Calculated properties

DFT-r2SCAN run on Cu5Al2Si (Pbam, no. 55) finished: absorption of a small sphere in water (400 to 700 nm) = 14 μm²/μm³, absorption of a small sphere in water (700 to 1350 nm) = 3.3 μm²/μm³
DFT-r2SCAN run on Pd3Au2In4 (C2/m) finished: absorption of a small sphere in water (400 to 700 nm) = 19 μm²/μm³, absorption of a small sphere in water (700 to 1350 nm) = 3.9 μm²/μm³
DFT-r2SCAN run on Au4Ga3 (I4/mmm, no. 139) finished: absorption of a small sphere in water (400 to 700 nm) = 12 μm²/μm³, absorption of a small sphere in water (700 to 1350 nm) = 2.7 μm²/μm³
DFT-r2SCAN run on Pd5Ag (Cmmm, no. 65) finished: absorption of a small sphere in water (400 to 700 nm) = 18 μm²/μm³, absorption of a small sphere in water (700 to 1350 nm) = 3.6 μm²/μm³
DFT-r2SCAN run on Ti2TaNi2Al5 (P4/mbm, no. 127) finished: absorption of a small sphere in water (400 to 700 nm) = 16 μm²/μm³, absorption of a small sphere in water (700 to 1350 nm) = 5.1 μm²/μm³
DFT-r2SCAN run on Ag4Te2S (C2/m, no. 12) finished: absorption of a small sphere in water (400 to 700 nm) = 11 μm²/μm³, absorption of a small sphere in water (700 to 1350 nm) = 3.6 μm²/μm³
DFT-r2SCAN run on Zr10AlSnSb4 (I422, no. 97) finished: absorption of a small sphere in water (400 to 700 nm) = 16 μm²/μm³, absorption of a small sphere in water (700 to 1350 nm) = 6.2 μm²/μm³
r2SCAN+rVV10 run on La2AgSe (Cmcm, no. 63) finished: absorption of a small sphere in water (400 to 700 nm) = 32 μm²/μm³, absorption of a small sphere in water (700 to 1350 nm) = 9.2 μm²/μm³